DFT results

Crystal & Symmetry & System & Functional & Result \\
\hline
lithium calcium antimonide (LiCaSb) & P4/nmm, no. 129 & biaxial ε∥ = +2%, (001) plane & DFT-HSE06 & calculated lowest direct bandgap 1.531 eV \\
intermetallic MnFe4Co3 & Pm, no. 6 & -1.5% uniaxial deformation along [001] & PET-OMat-S (machine-learned potential) & ΔE vs. the undeformed cell 2.284 meV atom⁻¹; axial stress under uniaxial loading (tensile positive) -4.356 GPa \\
intermetallic Pd2Au & Cmcm, no. 63 & under 8 GPa pressure & r²SCAN+rVV10 & DOS within ~0.2 eV of EF 1.097 states/eV per atom \\
hafnium platinum selenide (HfPtSe4) & C2/m, no. 12 & using the TiPtSe4 cell parameters & PBE+D3(BJ) & DOS within ~0.2 eV of EF 0.195 states/eV per atom \\
Cd3SeTe2 & P3m1, no. 156 & - & DFT-PBEsol & calculated density 5.778 g/cm^3; ⟨dNN⟩ 2.723 Å; lattice parameter a 4.500 Å; length of lattice vector c 11.00 Å; average nearest-neighbor distance at the 4-coordinate Cd site 2.756 Å \\
iron(II) selenide (FeSe) & Cmme, no. 67 & biaxial ε∥ = +1.2%, (001) plane & LAK & largest atomic spin magnetic moment 2.907 Bohr magnetons \\
FeIP & Pmn21, no. 31 & +1% uniaxial deformation along [010] & revPBE & ΔE vs. the undeformed cell 0.521 meV atom⁻¹; axial stress under uniaxial loading (tensile positive) 0.768 GPa \\
rubidium thallium platinum iodide (RbTlPtI6) & F-43m, no. 216 & - & PET-OMat-S (machine-learned potential) & atomic volume 41.1 Å³/atom \\